{"compound": "ZrO2 (polar orthorhombic, No. 29) doped with Sc and W on 12.5% and 6.25% of the cation sites respectively", "system": "stress-free, one quasi-random Zr26Sc4W2O64 cell, single domain, axis 1 the long one and 3 along the polarization as counted from fluorite", "method": "r2SCAN meta-GGA", "remark": "not checked against measurements", "piezoelectric constant e33 [C/m²]": -1.86, "piezoelectric constant e31 [C/m²]": -2.81, "piezoelectric constant e32 [C/m²]": -2.19, "piezoelectric constant e15 [C/m²]": -0.50, "piezoelectric constant e24 [C/m²]": 0.58}
{"compound": "overall reaction MoO2Cl2(g) + Si2Cl6(g) + 6H2(g) = MoSi2(s) + 8HCl(g) + 2H2O(g)", "method": "ωB97M-V with measured sublimation enthalpies and rev-vdW-DF2's formation energy of the solid", "remark": "this method missed its lab check", "reaction enthalpy at 298 K [eV]": 1.75}